Simulation summary

Formula & Space group & Method & Remark & Energy of mixing ΔE_mix (reference states: Be5CdTe6 and Mg5CdTe6, both in space group P31m) [meV per atom] \\
\hline
ordered Mg1.5Cd0.5BeTe3 & Cm & TPSS & doubtful: it includes the strain energy of another functional's geometry & 38.79 \\